Simulation summary

Crystal & System & Theory & Remark & Reaction energy for uptake of the ligand [eV] \\
\hline
ScF$_3$(100) surface at a six-coordinate site & reaction Sc* + F* + HCl(g) → ScCl* + HF(g) at a top Sc atom (originally bonded to 6 F), 1.62 nm² cell & RPBE//r2SCAN+rVV10 & not checked against measurements & 0.32 \\
ZnF2(110) with one added ZnF2 unit & reaction Zn* + F* + CH4(g) → Zn(CH3)* + HF(g) at the added Zn atom (originally bonded to 5 F), 1.65 nm² cell & ωB97M-V//r2SCAN+rVV10 & not checked against measurements & 1.31 \\
LaF3(0001) & reaction La(HCOO)2* + F* + HCOOH(g) → La(HCOO)3* + HF(g) at a top La atom (originally bonded to 9 F), 1.33 nm² cell & RPBE//r2SCAN+rVV10 & not checked against measurements & 0.48 \\
(110)-oriented MgF$_2$ surface & reaction Mg* + CO(g) → Mg(CO)* at a top Mg atom (originally bonded to 5 F), 1.58 nm² cell & r2SCAN+rVV10 & not checked against measurements & -0.57 \\